crystal; symmetry; system; theory; remark; formation enthalpy [eV/atom]
SnC; P3m1; -; DFT-r2SCAN; -; 0.7
In2AsSb; P3m1; -; MACE-MPA-0 (machine-learned potential); -; -0.2
trigonal ordered In0.5Ga0.5Sb; P3m1; -; PBE+D3; doubtful: it includes the strain energy of another functional's geometry; -0.1
trigonal MoReS2Se2; P3m1; -; r2SCAN+D3(BJ); -; -0.6
InAlNSb; P3m1; -; DFT-r2SCAN; -; -0.1
rhombohedral Ga2NP; R-3m; -; DFT-PBEsol; -; 0.1
tetragonal SrPbSn2O6; I-42m; -; DFT-PBE; -; -1.8
Sn2ZrTe4Se2; -; 2D slab; DFT (LDA); doubtful: it includes the strain energy of another functional's geometry; -0.3